Computed values

With r²SCAN+rVV10, we obtain for the band of the Si-O stretch of OH bonded to Si (the lower in wavenumber of 2 such; 2 modes per cell) at the reacting site after the step O-Ru(C5H5)(CO)2* + H2O → O-Ru(OH)(CO)2* + CpH (earlier: RuCpEt(CO)2 binds at O-H and loses Et as C2H6) on α-cristobalite SiO$_2$(101) surface with 4.9 single silanol groups per nm² (1.6 nm² cell) (remark: such values missed their lab check in r2SCAN+rVV10; the product may have lower forms) a harmonic frequency ω of the band's lowest-frequency mode of 920 1/cm and a highest harmonic normal-mode frequency within the band of 927 1/cm.